Computed values

| crystal | symmetry | method | calculated band gap E_g [eV] |
|---|---|---|---|
| ZrGeO4 | Cmmm, #65 | HSE06 hybrid DFT | 3.09 |
| Ba2GaVO6 | Fm-3m, #225 | r2SCAN0+SOC | 3.81 |
| YTi2TaO8 | I-4m2, #119 | DD-r2SCANH | 5.01 |
| Cd2HgSe3 | Cc, #9 | HSEsol | 0.87 |